DFT results

amorphous InGaZnO4 (cooled at 3 K/ps), O atom (neighbours Ga at 1.83 Å (which has 4 O), Zn at 1.97 Å (5 O), In at 2.15 Å (5 O)), defect-free, quenched sample 6, 1 eV broadening, energy scale calibrated to ZnO's measured peak by LAK with a full core hole on r2SCAN geometries (remark: such values missed their lab check; a learned potential made the glass) → oxygen K-edge XAS onset (0.25 Mb cross-section threshold) 532.01 eV, centre of gravity of the oxygen K-edge X-ray absorption spectrum over 528–548 eV 538.47 eV, O K-edge XANES peak energy (peak 1 of 2) 535.3 eV, O K-edge absorption peak energy (2nd of 2 peaks) 543.1 eV
amorphous Ga2O3, mean spectrum of 8 random O atoms, defect-free, quenched sample 6, 1 eV broadening, energy scale calibrated to ZnO's measured peak by r2SCAN with half a core hole (remark: such values missed their lab check; a learned potential made the glass) → oxygen K-edge XAS onset (0.25 Mb cross-section threshold) 532.95 eV, centre of gravity of the oxygen K-edge X-ray absorption spectrum over 528–548 eV 539.33 eV, O K-edge XANES peak energy (peak 1 of 2) 535.1 eV, O K-edge absorption peak energy (2nd of 2 peaks) 538.2 eV
amorphous In-Ga-Zn oxide (In:Ga:Zn = 2:1:1), O atom (neighbours Ga at 1.85 Å (which has 3 O), Zn at 1.93 Å (5 O), In at 2.07 Å (5 O); 2.33 Å from the defect) at an O vacancy (charge 0; the missing O was bonded to 1 In and 2 Ga; nearest metals Ga at 1.1 Å, Ga at 1.7 Å, In at 2.6 Å, In at 3.0 Å and Zn at 3.3 Å), 1 eV broadening, energy scale calibrated to ZnO's measured peak by LAK with a full core hole on r2SCAN geometries (remark: such values missed their lab check; a learned potential made the glass) → oxygen K-edge XAS onset (0.25 Mb cross-section threshold) 530.78 eV, centre of gravity of the oxygen K-edge X-ray absorption spectrum over 528–548 eV 538.96 eV, O K-edge XANES peak energy (peak 1 of 5) 531.4 eV, O K-edge absorption peak energy (2nd of 5 peaks) 534.6 eV, hν at O K-edge XAS peak 3 of 5 537.1 eV, photon energy of the 4th of 5 absorption maxima at the oxygen K edge 539.3 eV
a-In–Ga–Zn–O with cation ratio In:Ga:Zn = 5:1:6, O atom (neighbours Zn at 1.88 Å (which has 3 O), In at 2.06 Å (4 O), In at 2.12 Å (5 O); 2.43 Å from the defect) at an O vacancy (charge +2; the missing O was bonded to 3 In and 1 Ga; nearest metals In at 2.4 Å, In at 2.5 Å, Ga at 2.6 Å, In at 2.8 Å and Zn at 3.4 Å), broadening width 1 eV, energies corrected to reproduce the experimental peak in ZnO by r2SCAN with half a core hole (remark: such values missed their lab check; a learned potential made the glass) → oxygen K-edge XAS onset (0.25 Mb cross-section threshold) 531.14 eV, centre of gravity of the oxygen K-edge X-ray absorption spectrum over 528–548 eV 538.52 eV, O K-edge XANES peak energy (peak 1 of 3) 533.6 eV, O K-edge absorption peak energy (2nd of 3 peaks) 538.3 eV, hν at O K-edge XAS peak 3 of 3 543.9 eV
amorphous In-Ga-Zn oxide (In:Ga:Zn = 10:1:1), hydroxyl's O at interstitial H (charge +1) by r2SCAN with half a core hole (remark: such values missed their lab check; a learned potential made the glass; some sites aren't minima in HSE06; some sites include a lasting rearrangement of the glass) → O K-edge XAS onset energy averaged over 28 sites (at a cross section of 0.25 Mb, broadened by 1 eV, aligned to the experimental ZnO peak) 533.32 eV, photon energy at which the O K-edge absorption cross-section rises to 0.25 Mb (lowest of 28 sites, 1 eV broadening, calibrated on the experimental ZnO peak) 532.43 eV, highest site-resolved O K-edge NEXAFS onset (28 sites, threshold of 0.25 Mb, spectra broadened by 1 eV and calibrated to the experimental peak of ZnO) 533.96 eV, spread (1 s.d.) of the X-ray absorption onset at the oxygen K edge among 28 sites 0.38 eV, O K-edge onset for O bonded to 2 In (σ = 0.25 Mb, 1 eV broadening, calibrated to expt. ZnO peak, avg. of 6 sites) 533.18 eV, mean O K-edge onset energy of the 7 sites coordinated by 2 In and 1 Zn (at a cross section of 0.25 Mb, 1 eV broadening, aligned to the experimental ZnO peak) 533.46 eV
amorphous In-Ga mixed oxide with a molar In-to-Ga ratio of 1:1, O atom (of a hydroxyl; neighbours Ga at 1.88 Å (which has 4 O), In at 2.12 Å (6 O); H at 0.994 Å; 0.99 Å from the defect) at interstitial H (charge +1; as a hydroxyl; nearest metals Ga at 2.5 Å, In at 2.7 Å, In at 2.7 Å, Ga at 2.8 Å and In at 3.1 Å), broadening width 1 eV, energies corrected to reproduce the experimental peak in ZnO by LAK with a full core hole on r2SCAN geometries (remark: such values missed their lab check; a learned potential made the glass) → oxygen K-edge XAS onset (0.25 Mb cross-section threshold) 533.34 eV, centre of gravity of the oxygen K-edge X-ray absorption spectrum over 528–548 eV 539.98 eV, O K-edge XANES peak energy (peak 1 of 2) 537.7 eV, O K-edge absorption peak energy (2nd of 2 peaks) 539.8 eV
amorphous Ga-Zn mixed oxide with a molar Ga-to-Zn ratio of 1:5, O atom (neighbours Zn at 1.94 Å (which has 4 O), Zn at 1.96 Å (4 O), Zn at 1.97 Å (4 O), Zn at 1.99 Å (4 O)), quenched structure 7, no defects, broadening of 1 eV, energy axis shifted so the ZnO peak matches experiment by r2SCAN with half a core hole (remark: such values missed their lab check; a learned potential made the glass) → oxygen K-edge XAS onset (0.25 Mb cross-section threshold) 532.34 eV, centre of gravity of the oxygen K-edge X-ray absorption spectrum over 528–548 eV 538.90 eV, O K-edge XANES peak energy (peak 1 of 3) 535.8 eV, O K-edge absorption peak energy (2nd of 3 peaks) 538.3 eV, hν at O K-edge XAS peak 3 of 3 543.2 eV
amorphous In-Ga oxide (In:Ga = 1:2), O atom (neighbours Ga at 1.79 Å (which has 4 O), Ga at 1.87 Å (4 O), Ga at 2.08 Å (5 O)), defect-free, quenched sample 4, 1 eV broadening, energy scale calibrated to ZnO's measured peak by r2SCAN with a full core hole (remark: such values missed their lab check; a learned potential made the glass) → oxygen K-edge XAS onset (0.25 Mb cross-section threshold) 532.58 eV, centre of gravity of the oxygen K-edge X-ray absorption spectrum over 528–548 eV 539.10 eV, O K-edge XANES peak energy (peak 1 of 4) 536.1 eV, O K-edge absorption peak energy (2nd of 4 peaks) 539.5 eV, hν at O K-edge XAS peak 3 of 4 544.3 eV, photon energy of the 4th of 4 absorption maxima at the oxygen K edge 547.2 eV
amorphous In-Zn mixed oxide with a molar In-to-Zn ratio of 1:3, O atom (of a hydroxyl; neighbours Zn at 2.06 Å (which has 4 O), Zn at 2.07 Å (4 O), Zn at 2.12 Å (4 O); H at 0.972 Å; 0.97 Å from the defect) at interstitial H (charge +1; as a hydroxyl; nearest metals Zn at 2.3 Å, Zn at 2.4 Å, Zn at 2.5 Å, Zn at 2.8 Å and In at 3.3 Å), broadening width 1 eV, energies corrected to reproduce the experimental peak in ZnO by r2SCAN with a full core hole (remark: such values missed their lab check; a learned potential made the glass; includes a lasting rearrangement of the glass) → oxygen K-edge XAS onset (0.25 Mb cross-section threshold) 533.42 eV, centre of gravity of the oxygen K-edge X-ray absorption spectrum over 528–548 eV 539.22 eV, O K-edge XANES peak energy (peak 1 of 3) 535.5 eV, O K-edge absorption peak energy (2nd of 3 peaks) 539.0 eV, hν at O K-edge XAS peak 3 of 3 544.9 eV
a-In–Ga–Zn–O with cation ratio In:Ga:Zn = 4:1:1, O atom (neighbours In at 2.13 Å (which has 6 O), In at 2.27 Å (6 O), In at 2.28 Å (6 O), In at 2.35 Å (6 O)), quenched structure 5, no defects, broadening of 1 eV, energy axis shifted so the ZnO peak matches experiment by r2SCAN with half a core hole (remark: such values missed their lab check; a learned potential made the glass) → oxygen K-edge XAS onset (0.25 Mb cross-section threshold) 531.16 eV, centre of gravity of the oxygen K-edge X-ray absorption spectrum over 528–548 eV 537.91 eV, O K-edge XANES peak energy (peak 1 of 2) 532.9 eV, O K-edge absorption peak energy (2nd of 2 peaks) 539.0 eV
amorphous Ga-Zn oxide (Ga:Zn = 1:2), O atom (neighbours Ga at 1.86 Å (which has 4 O), Ga at 1.88 Å (5 O), Zn at 1.96 Å (4 O)), defect-free, quenched sample 5, 1 eV broadening, energy scale calibrated to ZnO's measured peak by r2SCAN with a full core hole (remark: such values missed their lab check; a learned potential made the glass) → oxygen K-edge XAS onset (0.25 Mb cross-section threshold) 532.52 eV, centre of gravity of the oxygen K-edge X-ray absorption spectrum over 528–548 eV 538.94 eV, O K-edge XANES peak energy (peak 1 of 3) 534.7 eV, O K-edge absorption peak energy (2nd of 3 peaks) 536.7 eV, hν at O K-edge XAS peak 3 of 3 541.4 eV
a-In–Ga–Zn–O with cation ratio In:Ga:Zn = 3:2:1, O atom (of a hydroxyl; neighbours In at 2.26 Å (which has 6 O), In at 2.28 Å (7 O), In at 2.39 Å (6 O), In at 2.54 Å (6 O); H at 0.981 Å; 0.98 Å from the defect) at interstitial H (charge +1; as a hydroxyl; nearest metals In at 2.6 Å, In at 2.7 Å, In at 2.7 Å, Ga at 2.8 Å and In at 3.0 Å), broadening width 1 eV, energies corrected to reproduce the experimental peak in ZnO by LAK with a full core hole on r2SCAN geometries (remark: such values missed their lab check; a learned potential made the glass) → oxygen K-edge XAS onset (0.25 Mb cross-section threshold) 533.54 eV, centre of gravity of the oxygen K-edge X-ray absorption spectrum over 528–548 eV 539.15 eV, O K-edge XANES peak energy (peak 1 of 2) 535.7 eV, O K-edge absorption peak energy (2nd of 2 peaks) 539.5 eV
a-In–Ga–Zn–O with cation ratio In:Ga:Zn = 3:1:2, O atom (of a hydroxyl; neighbours Zn at 2.01 Å (which has 4 O), Ga at 2.04 Å (5 O), Zn at 2.23 Å (5 O); H at 0.987 Å; 0.99 Å from the defect) at interstitial H (charge +1; as a hydroxyl; nearest metals In at 2.5 Å, Zn at 2.5 Å, Zn at 2.5 Å, Ga at 2.7 Å and Ga at 3.0 Å), broadening width 1 eV, energies corrected to reproduce the experimental peak in ZnO by r2SCAN with a full core hole (remark: such values missed their lab check; a learned potential made the glass) → oxygen K-edge XAS onset (0.25 Mb cross-section threshold) 533.80 eV, centre of gravity of the oxygen K-edge X-ray absorption spectrum over 528–548 eV 539.47 eV, O K-edge XANES peak energy (peak 1 of 3) 536.3 eV, O K-edge absorption peak energy (2nd of 3 peaks) 538.0 eV, hν at O K-edge XAS peak 3 of 3 540.6 eV
amorphous Ga-Zn mixed oxide with a molar Ga-to-Zn ratio of 5:1, O atom (neighbours Ga at 1.82 Å (which has 4 O), Ga at 1.96 Å (4 O), Zn at 2.07 Å (6 O)), quenched structure 6, no defects, broadening of 1 eV, energy axis shifted so the ZnO peak matches experiment by r2SCAN with a full core hole (remark: such values missed their lab check; a learned potential made the glass) → oxygen K-edge XAS onset (0.25 Mb cross-section threshold) 531.85 eV, centre of gravity of the oxygen K-edge X-ray absorption spectrum over 528–548 eV 538.63 eV, O K-edge XANES peak energy (peak 1 of 2) 533.4 eV, O K-edge absorption peak energy (2nd of 2 peaks) 541.3 eV
a-In–Ga–Zn–O with cation ratio In:Ga:Zn = 1:3:2, O atom (neighbours Ga at 1.84 Å (which has 4 O), Ga at 1.90 Å (5 O), In at 2.11 Å (5 O); 2.9 Å from the defect) at an O vacancy (charge +2; the missing O was bonded to 2 Ga and 1 Zn; nearest metals Ga at 1.9 Å, Zn at 2.6 Å, Ga at 2.6 Å, Ga at 3.3 Å and Zn at 3.4 Å), broadening width 1 eV, energies corrected to reproduce the experimental peak in ZnO by r2SCAN with half a core hole (remark: such values missed their lab check; a learned potential made the glass) → oxygen K-edge XAS onset (0.25 Mb cross-section threshold) 532.20 eV, centre of gravity of the oxygen K-edge X-ray absorption spectrum over 528–548 eV 538.97 eV, O K-edge XANES peak energy (peak 1 of 5) 534.0 eV, O K-edge absorption peak energy (2nd of 5 peaks) 536.7 eV, hν at O K-edge XAS peak 3 of 5 539.6 eV, photon energy of the 4th of 5 absorption maxima at the oxygen K edge 542.1 eV
amorphous In-Ga mixed oxide with a molar In-to-Ga ratio of 3:1, O atom (neighbours Ga at 1.92 Å (which has 6 O), In at 2.13 Å (6 O), In at 2.20 Å (6 O), In at 2.23 Å (5 O)), quenched structure 6, no defects, broadening of 1 eV, energy axis shifted so the ZnO peak matches experiment by r2SCAN with a full core hole (remark: such values missed their lab check; a learned potential made the glass) → oxygen K-edge XAS onset (0.25 Mb cross-section threshold) 531.96 eV, centre of gravity of the oxygen K-edge X-ray absorption spectrum over 528–548 eV 539.00 eV, O K-edge XANES peak energy (peak 1 of 4) 533.5 eV, O K-edge absorption peak energy (2nd of 4 peaks) 535.0 eV, hν at O K-edge XAS peak 3 of 4 537.0 eV, photon energy of the 4th of 4 absorption maxima at the oxygen K edge 541.2 eV
a-In–Ga–Zn–O with cation ratio In:Ga:Zn = 2:2:1, O atom (neighbours Ga at 1.86 Å (which has 4 O), Ga at 1.87 Å (4 O), In at 2.17 Å (6 O)), quenched structure 8, no defects, broadening of 1 eV, energy axis shifted so the ZnO peak matches experiment by LAK with a full core hole on r2SCAN geometries (remark: such values missed their lab check; a learned potential made the glass) → oxygen K-edge XAS onset (0.25 Mb cross-section threshold) 532.25 eV, centre of gravity of the oxygen K-edge X-ray absorption spectrum over 528–548 eV 538.57 eV, O K-edge XANES peak energy (peak 1 of 2) 535.6 eV, O K-edge absorption peak energy (2nd of 2 peaks) 538.8 eV
amorphous In-Ga mixed oxide with a molar In-to-Ga ratio of 2:1, O atom (neighbours Ga at 1.82 Å (which has 4 O), In at 2.07 Å (6 O), In at 2.19 Å (5 O)), defect-free quenched model 4 in its rearranged, lower-energy state, convolved with a 1 eV broadening function, energy axis calibrated on the observed ZnO peak by r2SCAN with a full core hole (remark: such values missed their lab check; a learned potential made the glass) → oxygen K-edge XAS onset (0.25 Mb cross-section threshold) 532.13 eV, centre of gravity of the oxygen K-edge X-ray absorption spectrum over 528–548 eV 538.52 eV, O K-edge XANES peak energy (peak 1 of 4) 533.6 eV, O K-edge absorption peak energy (2nd of 4 peaks) 536.0 eV, hν at O K-edge XAS peak 3 of 4 538.7 eV, photon energy of the 4th of 4 absorption maxima at the oxygen K edge 544.0 eV
amorphous In-Zn mixed oxide with a molar In-to-Zn ratio of 2:1, O atom (neighbours Zn at 1.99 Å (which has 4 O), In at 2.09 Å (5 O), In at 2.14 Å (5 O), In at 2.21 Å (6 O)), quenched structure 6, no defects, broadening of 1 eV, energy axis shifted so the ZnO peak matches experiment by r2SCAN with half a core hole (remark: such values missed their lab check; a learned potential made the glass) → oxygen K-edge XAS onset (0.25 Mb cross-section threshold) 531.58 eV, centre of gravity of the oxygen K-edge X-ray absorption spectrum over 528–548 eV 538.69 eV, O K-edge XANES peak energy (peak 1 of 2) 535.9 eV, O K-edge absorption peak energy (2nd of 2 peaks) 539.2 eV
amorphous In-Zn mixed oxide with a molar In-to-Zn ratio of 5:1, O atom (neighbours Zn at 2.03 Å (which has 4 O), In at 2.15 Å (6 O), In at 2.15 Å (6 O), In at 2.39 Å (6 O)), quenched structure 4, no defects, broadening of 1 eV, energy axis shifted so the ZnO peak matches experiment by LAK with a full core hole on r2SCAN geometries (remark: such values missed their lab check; a learned potential made the glass) → oxygen K-edge XAS onset (0.25 Mb cross-section threshold) 531.32 eV, centre of gravity of the oxygen K-edge X-ray absorption spectrum over 528–548 eV 538.05 eV, O K-edge XANES peak energy (peak 1 of 2) 532.9 eV, O K-edge absorption peak energy (2nd of 2 peaks) 537.2 eV
a-In–Ga–Zn–O with cation ratio In:Ga:Zn = 2:3:1, O atom (neighbours Zn at 2.00 Å (which has 5 O), Zn at 2.02 Å (5 O), In at 2.14 Å (6 O), In at 2.21 Å (6 O)), quenched structure 5, no defects, broadening of 1 eV, energy axis shifted so the ZnO peak matches experiment by r2SCAN with a full core hole (remark: such values missed their lab check; a learned potential made the glass) → oxygen K-edge XAS onset (0.25 Mb cross-section threshold) 531.52 eV, centre of gravity of the oxygen K-edge X-ray absorption spectrum over 528–548 eV 538.40 eV, O K-edge XANES peak energy (peak 1 of 3) 532.7 eV, O K-edge absorption peak energy (2nd of 3 peaks) 538.0 eV, hν at O K-edge XAS peak 3 of 3 541.3 eV
a-In–Ga–Zn–O with cation ratio In:Ga:Zn = 1:4:1, O atom (neighbours Ga at 1.85 Å (which has 3 O), Zn at 1.95 Å (4 O), In at 2.06 Å (6 O); 3.23 Å from the defect) at an O vacancy (charge 0; the missing O was bonded to 3 Ga; nearest metals Ga at 1.4 Å, Ga at 1.6 Å, Ga at 2.1 Å, Ga at 2.8 Å and Ga at 3.4 Å), broadening width 1 eV, energies corrected to reproduce the experimental peak in ZnO by LAK with a full core hole on r2SCAN geometries (remark: such values missed their lab check; a learned potential made the glass) → oxygen K-edge XAS onset (0.25 Mb cross-section threshold) 531.75 eV, centre of gravity of the oxygen K-edge X-ray absorption spectrum over 528–548 eV 538.84 eV, O K-edge XANES peak energy (peak 1 of 3) 535.8 eV, O K-edge absorption peak energy (2nd of 3 peaks) 539.1 eV, hν at O K-edge XAS peak 3 of 3 544.5 eV
amorphous In-Zn mixed oxide with a molar In-to-Zn ratio of 1:5, O atom (neighbours Zn at 1.87 Å (which has 4 O), Zn at 1.89 Å (4 O), Zn at 1.89 Å (4 O)), defect-free quenched model 1 in its rearranged, lower-energy state, convolved with a 1 eV broadening function, energy axis calibrated on the observed ZnO peak by r2SCAN with a full core hole (remark: such values missed their lab check; a learned potential made the glass) → oxygen K-edge XAS onset (0.25 Mb cross-section threshold) 531.61 eV, centre of gravity of the oxygen K-edge X-ray absorption spectrum over 528–548 eV 538.84 eV, O K-edge XANES peak energy (peak 1 of 4) 535.1 eV, O K-edge absorption peak energy (2nd of 4 peaks) 538.0 eV, hν at O K-edge XAS peak 3 of 4 542.2 eV, photon energy of the 4th of 4 absorption maxima at the oxygen K edge 545.6 eV
a-In–Ga–Zn–O with cation ratio In:Ga:Zn = 1:2:1, O atom (neighbours Ga at 1.92 Å (which has 5 O), Zn at 1.96 Å (4 O), Zn at 2.08 Å (4 O), In at 2.11 Å (6 O)), defect-free quenched model 8 in its rearranged, lower-energy state, convolved with a 1 eV broadening function, energy axis calibrated on the observed ZnO peak by r2SCAN with a full core hole (remark: such values missed their lab check; a learned potential made the glass) → oxygen K-edge XAS onset (0.25 Mb cross-section threshold) 532.42 eV, centre of gravity of the oxygen K-edge X-ray absorption spectrum over 528–548 eV 538.95 eV, O K-edge XANES peak energy (peak 1 of 2) 534.5 eV, O K-edge absorption peak energy (2nd of 2 peaks) 540.3 eV